* antiperovskite Ca3BiN in Pm-3m: DFT-r2SCAN highest infrared-active longitudinal optical mode frequency 409 cm^-1
* GeSi7 in P-43m: DFT-r2SCAN highest infrared-active longitudinal optical mode frequency 507 cm^-1
* Ag₃VSe₂S₂ in Cmm2: r2SCAN and r2SCAN+rVV10 highest infrared-active longitudinal optical mode frequency 408 cm^-1
* KYSiS₄ in P2₁: DFT-r2SCAN highest infrared-active longitudinal optical mode frequency 594 cm^-1
* BiZn₂VO₆ in P-1: DFT-r2SCAN highest infrared-active longitudinal optical mode frequency 916 cm^-1
* Al2WO6 in P-31m: DFT-r2SCAN highest infrared-active longitudinal optical mode frequency 859 cm^-1
* perovskite potassium trifluorocobaltate(II) in Pm-3m: r2SCAN+U and HSE06 highest infrared-active longitudinal optical mode frequency 527 cm^-1
* ordered Hf₀.₅Zr₀.₅S₂ in C2/m: r2SCAN and r2SCAN+rVV10 highest infrared-active longitudinal optical mode frequency 342 cm^-1
* δ′-SrSiO3 in P21/c: DFT-r2SCAN highest infrared-active longitudinal optical mode frequency 1096 cm^-1
* Gd2WO6 in P212121: r2SCAN and HSE06 highest infrared-active longitudinal optical mode frequency 839 cm^-1
* BaY4Si5O17 in P21/m: DFT-r2SCAN highest infrared-active longitudinal optical mode frequency 1137 cm^-1
* alpha-zinc metaphosphate: DFT-r2SCAN highest infrared-active longitudinal optical mode frequency 1339 cm^-1